formula	space group	case	method	remark	result
TaWMo (010) surface	Fmm2, #42	slab thickness = 11.5 Å	DFT (PBE)	-	density of states N(E) averaged over approximately EF ± 0.2 eV 0.748 states/eV per atom
AlTaCSi (11-20) surface	R3m, #160	slab thickness = 4.5 Å	DFT (PBEsol)	-	density of states N(E) averaged over approximately EF ± 0.2 eV 0.353 states/eV per atom
Pt2GeSi	Pmn21	-	DFT-LDA	-	density of states N(E) averaged over approximately EF ± 0.2 eV 0.234 states/eV per atom
CdGePAs	R3m, #160	-	r2SCAN meta-GGA	-	density of states N(E) averaged over approximately EF ± 0.2 eV 0.314 states/eV per atom
VIr3	Pm-3m, #221	-	r2SCAN meta-GGA	-	density of states N(E) averaged over approximately EF ± 0.2 eV 0.478 states/eV per atom; mean Fermi speed 5.181 10⁵ m/s
TiCrP (10-10) surface	P-62m, #189	slab thickness = 22.0 Å	DFT-LDA	doubtful	density of states N(E) averaged over approximately EF ± 0.2 eV 0.642 states/eV per atom
SrSnP	-	(100)-oriented film, ~9 Å thick, indexed on the ordered crystal's axes, outermost Sn replaced by Cd	DFT (PBEsol)	-	density of states N(E) averaged over approximately EF ± 0.2 eV 0.441 states/eV per atom
orthorhombic PtSi (001) surface	Pnma, #62	slab thickness = 15.0 Å	DFT (PBEsol)	-	density of states N(E) averaged over approximately EF ± 0.2 eV 0.363 states/eV per atom
MoReSe4	Pmma, #51	nanosheet, 1 monolayer	DFT-LDA	-	density of states N(E) averaged over approximately EF ± 0.2 eV 0.429 states/eV per atom
RhCo	-	(001)-oriented film, thickness ≈ 8 Å, indexed as {10-11} in the underlying hexagonal cell, Ni substituted for the outermost Co	DFT (PBEsol)	-	density of states N(E) averaged over approximately EF ± 0.2 eV 1.502 states/eV per atom; spin polarization around the Fermi energy -25.52 %; max. atomic spin moment ms 1.880 μ_B
RuFeBr6	R3, #146	-	rev-vdW-DF2	doubtful	density of states N(E) averaged over approximately EF ± 0.2 eV 1.170 states/eV per atom; spin polarization around the Fermi energy 6.27 %; max. atomic spin moment ms 3.521 μ_B
bcc Au (111) surface	-	slab thickness = 5.6 Å	DFT (PBE)	-	density of states N(E) averaged over approximately EF ± 0.2 eV 0.223 states/eV per atom
TaSiAs (100) surface	P4/nmm, #129	slab thickness = 7.0 Å	r²SCAN+rVV10	-	density of states N(E) averaged over approximately EF ± 0.2 eV 0.584 states/eV per atom
rutile WO2	P42/mnm	(001) surface, 4.0 Å film	DFT (PBEsol)	-	density of states N(E) averaged over approximately EF ± 0.2 eV 0.282 states/eV per atom
RuCoGaAl	P4mm	(110) surface, 6.3 Å film	DFT (PBE)	-	density of states N(E) averaged over approximately EF ± 0.2 eV 1.117 states/eV per atom
Co4Pd	Immm	(010) surface, 3.5 Å film	DFT (PBE)	doubtful	density of states N(E) averaged over approximately EF ± 0.2 eV 1.222 states/eV per atom